Ga2 O5 Zr1 (space group Cmcm) by SevenNet-l3i5 (machine-learned potential) → bulk modulus 135 GPa
Mn2 Ni3 Pt2 V3 (space group P4/mmm) by DFT (PBEsol) → bulk modulus 191 GPa
ordered AgAl0.5Ga0.5S0.5Se1.5 (space group P1) by PET-MAD-S 1.6 (machine-learned potential) → bulk modulus 47 GPa
LiHg2AlSe4 (space group I-4) by DFT (PBEsol) → bulk modulus 44 GPa
HfZrCo4 (space group P-3m1) by MACE-MPA-0 (machine-learned potential) → bulk modulus 165 GPa
ordered Cs2CuP0.5Sb0.5 (space group Amm2) by DFT (PBEsol) → bulk modulus 18 GPa
ScRuIn5 (space group P4/mmm) by DFT (PBEsol) → bulk modulus 85 GPa
PtGeTe (space group Pca21) by DFT (r2SCAN) → bulk modulus 119 GPa
Ba1 La4 Y4 (space group I4/mmm), constrained to the BaEu4Y4 lattice by SevenNet-0 (machine-learned potential) → bulk modulus 25 GPa
Ag1 Se2 Y1 (space group P-42_1m) by DFT (PBEsol) → bulk modulus 58 GPa
Ag3 Fe2 Ge1 (space group P6_3/mmc) by SevenNet-l3i5 (machine-learned potential) → bulk modulus 70 GPa
La2 P1 (space group I4/mmm) by DFT (PBEsol) → bulk modulus 66 GPa
Cl2 O1 Se1 (space group P2_1/m) by rev-vdW-DF2 (remark: doubtful: it relaxed to a cell whose proportions differ from the given one's by over 8%) → bulk modulus 10 GPa
WRu2Zn (space group P4/mmm) by hybrid DFT (HSE06) → bulk modulus 245 GPa
Co2 Pu1 (space group Fd-3m) by DFT (PBEsol) (remark: doubtful) → bulk modulus 131 GPa
ordered Sn0.4Ge0.6S0.2Se0.8 (space group R3m) by MACE-MPA-0 (machine-learned potential) → bulk modulus 27 GPa